Within HSE06 ΔSCF, an O atom (bonded to 2 Si at 1.63 to 1.64 Å with an angle of 131°; 5.3 Å from the defect's centre; 1.6 Å into the amorphous SiO2 from the interface) at a regular Si-Si bond with added F (charge +1; 0.6 Å into the Si from the interface) in a stack of SiO2 on (001) silicon (model 3) (remark: atoms' shifts narrowly missed their lab check; one small model of the interface; the passivant doesn't stay bonded at the defect; the named bond stays whole, and another breaks) is found to have an O 1s core-electron binding energy shift (ΔCEBE), zeroed at the interior average of the amorphous SiO2 film without the defect of -0.43 eV.
Within PBEsol ΔSCF on r2SCAN geometries, a magnesium–hydrogen defect pair (Mg(Hf)–H(i)) in monoclinic HfO4Zr in Pc, #7 (polar orthorhombic phase, Hf and Zr in alternate (001) planes, charge -1, atom: O with 1 H at 0.97 Å, 1 Mg at 2.13 Å, 1 Hf at 2.24 Å and 1 Zr at 2.31 Å, 1.0 Å from the defect) (remark: such values missed their lab check) is found to have an O 1s XPS chemical shift vs. the equivalent site in the defect-free crystal of 1.56 eV and an O 1s core-level shift with respect to the site-averaged pristine bulk value of 1.33 eV.
Within scalar-relativistic r2SCAN, a two-atom system of uncharged He and Ti in free space (spin-polarized (unrestricted), lowest state found) is found to have an expectation value of the S² operator with the atoms 0.05 Å apart of 12, an expectation value of the S² operator with the atoms 0.07 Å apart of 12, an expectation value of the S² operator with the atoms 0.1 Å apart of 12, an expectation value of the S² operator with the atoms 0.125 Å apart of 6.00, an expectation value of the S² operator with the atoms 0.15 Å apart of 6.00 and an expectation value of the S² operator with the atoms 0.2 Å apart of 6.00.
the loss of one H atom from adsorbed SiHF to the Mo(110) surface, leaving SiF* and H* was studied in harmonic transition-state theory on optB88-vdW//rev-vdW-DF2 (remark: the same calculation in rev-vdW-DF2 missed its lab check on barriers), where its log10 k_fwd (s⁻¹) at 200 °C equals 11.8, its log10 k_fwd (s⁻¹) at 300 °C equals 12.0, its log10 k_fwd (s⁻¹) at 400 °C equals 12.1 and its 300 °C reverse rate constant per site at unit coverages, log10(k/s⁻¹) equals 8.5.
Within r2SCAN meta-GGA, the (102) twin interface in TiSi2 (C54 structure) (axes ordered a < b < c) is found to have a distance from the centre of the largest interstitial void to the nearest atomic nucleus of 2.13 Å.
4H-SiC(0001), with one OH on each top Si atom, after replacing 3.1 OH per nm² by F (0.98 nm² cell) was studied in r2SCAN+rVV10 (remark: on the hexagonally stacked one of this polytype's two terraces; the starting surface has a lower form; this method missed its lab check on level shifts), where its E_vac(modified) − E_vac(unmodified), each relative to the potential deep in the slab equals 0.49 eV.
Within ωB97M-V/SMD//B3LYP-D4, the aqueous-phase Ge–Ge cleavage reaction of Ge(GeH3)(OH)2-GeH3 (a cluster model for Ge) with H3PO4 (3 additional explicit H₂O, etchant at 1 mol L⁻¹, alternative pathway (direct, no adduct) rather than the lowest found) (remark: this method missed its lab check; ωB97M-V's barriers for Ge and SiGe are far above those from measured etch rates) is found to have a free energy of activation ΔG_act (25 °C, max. rise from reactants or any prior minimum) of 143.7 kJ mol⁻¹.
an isolated pair of neutral O and Cr atoms (lowest electronic state found, head-on collision, by centre-of-mass energy) was studied in scalar-relativistic CCSD(T) (remark: not checked against measurements), where its r_min at 1 eV equals 1.235 Å, its r_min at 3 eV equals 1.190 Å, its r_min at 10 eV equals 1.085 Å, its r_min at 30 eV equals 0.928 Å, its r_min at 100 eV equals 0.725 Å and its r_min at 300 eV equals 0.553 Å.
The etch step (*O)3Si(OH) + FNO(g) → (*O)3SiF + OH(NO)(g) (FNO replacing OH) on α-cristobalite SiO2(101) with 4.9 single silanols per nm² (1.63 nm² cell) was studied in ωB97M-V//r2SCAN+rVV10 with a CCSD(T) cluster correction (remark: not checked against measurements), where its E_ads before reaction (negative = bound) equals -0.45 eV, its net reaction energy including product desorption, relative to the separated reactants equals -0.49 eV, its reaction energy from the separated reactants to the adsorbed products, before desorption equals -0.88 eV and its E_des(product) equals 0.39 eV.
the gas-phase reaction TiCp2(OtBu)2 → TiCp2(OH)(OtBu) + Me2C=CH2 was studied in ωB97M(2)//PBE0-D3(BJ) (remark: not checked against measurements), where its enthalpy of activation, ΔH‡, at T = 298 K for one step equals 230.4 kJ mol⁻¹.
Within r2SCAN meta-GGA, an O atom (bonded to 1 Ga and 3 Zn; 3.02 Å from the defect) at interstitial H (charge -1; as H on metal; nearest metals Zn at 1.6 Å, Zn at 1.6 Å, In at 2.7 Å, Zn at 3.1 Å and Zn at 3.2 Å) in amorphous phase of In-Ga-Zn-O with 1:3:6 cation stoichiometry (remark: such values missed their lab check; a learned potential made the glass; usually not the lowest form at this charge; includes a lasting rearrangement of the glass) is found to have a nuclear quadrupole coupling constant C_Q of ¹⁷O of 3.30 MHz and a quadrupolar asymmetry parameter ηQ of 0.64.
Within ωB97M-V/C-PCM//B3LYP-D4, HBr-mediated In–P bond scission in the InP model cluster InCl2(H2O)-PH2 in water (via initial addition of the incoming ligand to the metal, 1 M etchant as a preformed complex, 3 added explicit waters) (remark: this method missed its lab check; includes the metal's uptake of water; the metal may hold too few waters) is found to have a ΔG(separated reactants → product complex) at 25 °C of -49.5 kJ mol⁻¹.